First-principles data

formula; system; method; remark; C_Q (e²qQ/h) of ¹⁷O [MHz]
amorphous InGaZnO4 of low density (5.53 g/cm³); O atom (bonded to 1 In, 1 Ga and 1 Zn at 1.83 to 2.11 Å) (the higher in coupling of 2 such), defect-free, quenched sample 4; LAK on r2SCAN geometries; "such values missed their lab check; a learned potential made the glass"; 5.03